First-principles data

We ran r²SCAN+D3(BJ)-ATM+SOC on In4GaP3As2 (R3m) (remark: doubtful: it includes the strain energy of another functional's geometry) and found that its ΔHf is -0.35 eV/atom. When CaRhNiSi2 (I-4m2) (+2.4% axial strain in the [110] direction) is calculated with SevenNet-l3i5 (machine-learned potential), the softest optical mode frequency at q = 0 (negative if unstable) is 123.5 1/cm. We ran rVV10 on In4Se3S (R3m) (+1% axial strain in the [11-20] direction) and found that its cell volume per atom is 29.9 Å3/atom. We ran DFT (r2SCAN) on Na2Rb2SSe (P4mm) and found that its average electron effective mass is 0.31 m0.